r²SCAN+rVV10 run on clean W(110), surface W atom (bonded to 10 W, and to Si of the adsorbate; level with the adsorbate-free surface's top heavy atom) beside the adsorbed product of the step SiH3* → SiH2* + H* (earlier: SiH4 dissociates at its bond to H), surface concentration Γ = 0.88 nm⁻² (remark: the product may have lower forms) finished: shortest W–W bond = 2.69 Å, max. W-W bond distance = 3.20 Å, distance from surface W to the bonded Si atom of the adsorbate = 3.05 Å